Crystal  Symmetry  Case  Theory  Electron affinity (EA) [eV]
(111)-oriented CeCl6Cs2 surface  Fm-3m, cubic  6.1 Å film  r2SCAN+D4  5.25
SnGeO4  I41md  (110) surface, 9.2 Å film  r2SCAN+D3(BJ)  5.96